## K₂NaP (P6₃/mmc, no. 194)
SevenNet-0 (machine-learned potential) results
c44: 10.45 GPa
VRH Poisson's ratio: 0.309
longitudinal acoustic velocity (polycrystalline average): 4.110 km s⁻¹
aggregate shear-wave velocity V_S: 2.160 km s⁻¹
Debye characteristic temperature from elastic data: 228.3 K